Calculated properties

Calculations on a C atom (in C7H9Ru; bonded to 2 H and 2 C) of the adsorbed product of the step O-H* + Ru(EtCp)(dmpd) → O-Ru(EtCp)* + Hdmpd (dmpd = 2,4-dimethylpentadienyl) on α-cristobalite SiO$_2$(101) surface with 4.9 single silanol groups per nm² (surface concentration Γ = 0.61 nm⁻²) with PBEsol ΔSCF on r²SCAN+rVV10 geometries (remark: its lab check passed, but had no case like this; the product may have lower forms) yield a C 1s core ionization energy (relative to the vacuum level of the surface with no adsorbate, calibrated using one experimental peak) of 290.64 eV.
Calculations on a C atom (in CH3Al; bonded to 3 H and Al) of reacted AlHMe2 (split into CH3Al (on Ir and O), H (on Ir) and CH3 (on O)) on Ir(111), with a quarter layer of O in fcc hollows (2×2) (coverage 0.98 per nm²) with RPBE ΔSCF on r²SCAN+rVV10 geometries (remark: its lab check passed, but had no case like this; other products may be lower) yield a C 1s core-level binding energy relative to E$_F$ (calibrated against one experimental peak) of 283.17 eV.